Computed values

* CsBaIrH<sub>6</sub> (F-43m, no. 216), neutral Cs vacancy, relative to the pure elements, supercell of 72 atoms: PET-OMat-S+D3(BJ) (machine-learned potential) formation energy 1.37 eV
* W<sub>3</sub>SnS<sub>7</sub>Se (P3m1, no. 156), neutral S vacancy (site 3 of 7), relative to the pure elements, supercell of 36 atoms: rVV10 (remark: doubtful: the cells may differ in a second way, such as a distortion that only some of them made, so their differences needn't come from the stated change) formation energy -1.13 eV
* La<sub>2</sub>Pd<sub>4</sub>GaAs<sub>3</sub> (P-4m2, no. 115), neutral interstitial B, relative to the pure elements, supercell of 30 atoms: DFT-r2SCAN formation energy 2.28 eV
* Sc<sub>3</sub>TaPt<sub>12</sub> (P4/mmm, no. 123), neutral Pt vacancy (site 1 of 5), relative to the pure elements, supercell of 32 atoms: SevenNet-l3i5 (machine-learned potential) formation energy 1.75 eV
* La3Bi2Te (P-3m1), neutral Te interstitial, 24-atom cell, from the pure elements: DFT-PBEsol formation energy 1.73 eV
* Mg<sub>4</sub>Rh<sub>2</sub>Ag<sub>3</sub> (P-3m1, no. 164), neutral Mg on the Rh site, relative to the pure elements, supercell of 36 atoms: TM (remark: doubtful: it includes the strain energy of another functional's geometry) formation energy 1.00 eV
* La<sub>4</sub>Si<sub>3</sub> (I-43d, no. 220), neutral interstitial N, in the lanthanum-rich limit, using a cell of 28 atoms: PET-MAD-S 1.6 (machine-learned potential) formation energy -1.35 eV
* Hf<sub>4</sub>SnS<sub>7</sub>Se<sub>3</sub> (P3m1, no. 156), neutral Hf vacancy (site 4 of 4), relative to the pure elements, supercell of 45 atoms: r2SCAN+D3(BJ) formation energy 8.41 eV